Calculated properties

Hf0.5Zr0.5O2:Pb (6.25 cat%) in the monoclinic P21/c phase with compensating V_O on 3.12% of sites, σ = 0, single SQS configuration, Hf15Zr15Pb2O62 by DFT (r2SCAN) (remark: not checked against measurements) → shortest cell edge in the pseudocubic setting 5.113 Å, intermediate edge length of the pseudocubic cell 5.244 Å, longest pseudocubic lattice parameter 5.311 Å
P21/c HfO2 co-doped with 6.25% La and 3.12% Si on the cation sublattice, charge-compensated by vacancies on 1.56% of O sites, σ = 0, single SQS configuration, Hf29La2SiO63 by r²SCAN+rVV10 (remark: not checked against measurements) → shortest cell edge in the pseudocubic setting 5.148 Å, intermediate edge length of the pseudocubic cell 5.202 Å, longest pseudocubic lattice parameter 5.308 Å
polar orthorhombic (Pca21) HfO2 with Ba on 3.12% of the cation sites and compensating vacancies on 1.56% of the O sites, clamped to the polar phase's (111) plane at +2% biaxial strain, in its own lowest orientation, one quasi-random Hf31BaO63 cell by DFT (LDA) (remark: not checked against measurements) → shortest cell edge in the pseudocubic setting 5.022 Å, intermediate edge length of the pseudocubic cell 5.053 Å, longest pseudocubic lattice parameter 5.246 Å
ZrO2:Y (12.5 cat%) in the monoclinic P21/c phase with compensating V_O on 3.12% of sites, epitaxially strained to the (001) plane of the polar phase at +2% biaxial strain, in its own lowest-energy orientation, single Zr28Y4O62 SQS by DFT-PBEsol (remark: not checked against measurements) → shortest cell edge in the pseudocubic setting 5.178 Å, intermediate edge length of the pseudocubic cell 5.191 Å, longest pseudocubic lattice parameter 5.374 Å
tetragonal (P42/nmc) Hf0.5Zr0.5O2 with uncompensated O vacancies on 1.56% of the O sites, σ = 0, single SQS configuration, Hf16Zr16O63 by DFT (LDA) (remark: not checked against measurements) → shortest cell edge in the pseudocubic setting 5.015 Å, intermediate edge length of the pseudocubic cell 5.015 Å, longest pseudocubic lattice parameter 5.103 Å
antipolar Pbca-HfO2 with 3.12% of the host cations replaced by magnesium and 1.56% of the oxygen sites left vacant to compensate, epitaxially strained to the (001) plane of the polar phase at 0% biaxial strain, in its own lowest-energy orientation, single Hf31MgO63 SQS by DFT (LDA) (remark: not checked against measurements) → shortest cell edge in the pseudocubic setting 4.975 Å, intermediate edge length of the pseudocubic cell 5.001 Å, longest pseudocubic lattice parameter 5.174 Å
tetragonal ZrO2:In,Ta (P42/nmc, 3.12% In and 3.12% Ta relative to all cations), σ = 0, single SQS configuration, Zr30InTaO64 by r²SCAN+rVV10 (remark: not checked against measurements) → shortest cell edge in the pseudocubic setting 5.080 Å, intermediate edge length of the pseudocubic cell 5.081 Å, longest pseudocubic lattice parameter 5.211 Å
non-polar orthorhombic (Pbcn) HfO2 with Te on 6.25% of the cation sites, stress-free, one quasi-random Hf30Te2O64 cell by DFT (LDA) (remark: not checked against measurements) → shortest cell edge in the pseudocubic setting 4.905 Å, intermediate edge length of the pseudocubic cell 5.164 Å, longest pseudocubic lattice parameter 5.645 Å
P42/nmc-phase ZrO2 whose cation sites are 12.5% Ga and whose O sites are 3.12% vacant, the vacancies compensating the dopant, epitaxially strained to the (001) plane of the polar phase at 0% biaxial strain, in its own lowest-energy orientation, single Zr28Ga4O62 SQS by r²SCAN+rVV10 (remark: not checked against measurements; the tetragonal cell is distorted, and is tetragonal only on average) → shortest cell edge in the pseudocubic setting 5.043 Å, intermediate edge length of the pseudocubic cell 5.076 Å, longest pseudocubic lattice parameter 5.262 Å
HfO2:Y (12.5 cat%) in the monoclinic P21/c phase with compensating V_O on 3.12% of sites, epitaxially strained to the (111) plane of the polar phase at +2% biaxial strain, in its own lowest-energy orientation, single Hf28Y4O62 SQS by DFT-PBEsol (remark: not checked against measurements) → shortest cell edge in the pseudocubic setting 4.994 Å, intermediate edge length of the pseudocubic cell 5.131 Å, longest pseudocubic lattice parameter 5.317 Å
HfO2 in the orthorhombic Pbcn structure with 12.5% Al and 12.5% Nb substitution on the cation sublattice, σ = 0, single SQS configuration, Hf24Al4Nb4O64 by DFT-PBEsol (remark: not checked against measurements) → shortest cell edge in the pseudocubic setting 4.835 Å, intermediate edge length of the pseudocubic cell 5.116 Å, longest pseudocubic lattice parameter 5.649 Å
antipolar orthorhombic (Pbca) ZrO2 with Ti on 6.25% of the cation sites, stress-free, one quasi-random Zr30Ti2O64 cell by DFT (LDA) (remark: not checked against measurements) → shortest cell edge in the pseudocubic setting 4.965 Å, intermediate edge length of the pseudocubic cell 5.014 Å, longest pseudocubic lattice parameter 5.193 Å
tetragonal HfO2:Lu,Nb (P42/nmc, 12.5% Lu and 12.5% Nb relative to all cations), σ = 0, single SQS configuration, Hf24Lu4Nb4O64 by DFT (r2SCAN) (remark: not checked against measurements) → shortest cell edge in the pseudocubic setting 5.079 Å, intermediate edge length of the pseudocubic cell 5.094 Å, longest pseudocubic lattice parameter 5.194 Å
Mo-doped m-Hf0.5Zr0.5O2 (space group P21/c), 12.5% Mo and 6.25% charge-compensating vacancies on the cation sites, σ = 0, single SQS configuration, Zr14Hf12Mo4O64 by DFT (r2SCAN) (remark: not checked against measurements) → shortest cell edge in the pseudocubic setting 5.096 Å, intermediate edge length of the pseudocubic cell 5.179 Å, longest pseudocubic lattice parameter 5.341 Å
monoclinic (P21/c) ZrO2 with C on 12.5% of the cation sites, stress-free, one quasi-random Zr28C4O64 cell by hybrid DFT (HSE06) (remark: not checked against measurements) → shortest cell edge in the pseudocubic setting 5.150 Å, intermediate edge length of the pseudocubic cell 5.221 Å, longest pseudocubic lattice parameter 5.347 Å
tetragonal (P42/nmc) HfO2 with Si on 6.25% of the cation sites, clamped to the polar phase's (111) plane at -3% biaxial strain, in its own lowest orientation, one quasi-random Hf30Si2O64 cell by DFT (LDA) (remark: not checked against measurements; the tetragonal cell is distorted, and is tetragonal only on average) → shortest cell edge in the pseudocubic setting 4.984 Å, intermediate edge length of the pseudocubic cell 5.034 Å, longest pseudocubic lattice parameter 5.155 Å